When interstitial N next to interstitial N in wurtzite GaN (P63mc) (charge 0, C1 symmetry, atom: the other of the defect's two N, with 2 N and 1 Ga as neighbours) is calculated with r²SCAN, the maximum eigenvalue of the atom's 3×3 on-site Hessian block (all other atoms frozen) is 70.1 eV/Å², the on-site force constant along the intermediate principal axis (all other atoms fixed) is 50.1 eV/Å² and the smallest eigenvalue of the on-site force-constant matrix with all other atoms held fixed is 9.67 eV/Å².